DFT results

crystal & space group & case & functional & remark & calculated bandgap [eV] \\
\hline
potassium rhenium bromide (KReBr6) & No. 148 & -3% (0001) biaxial strain, out-of-plane dimension fixed & DFT-LDA & - & 0.00 \\
Ca-Pd-Au-Cd compound Ca2PdAu3Cd2 & No. 156 & - & HSE06 hybrid DFT & - & 0.00 \\
Ni-Pd-Au-In compound Ni2Pd2Au3In2 & No. 1 & ordered Cm structure & HSEsol+SOC & - & 0.00 \\
Zr-Mn-Ga-Pb compound ZrMn6GaPb5 & No. 187 & - & HISS & not the ground state & 0.00 \\